First-principles data

SiSn (I213), (001) surface, 3.6 Å film, hydrogen-capped
functional: DFT (PBEsol)
surface energy referenced to the bulk and molecular H2: 0.193 J m-2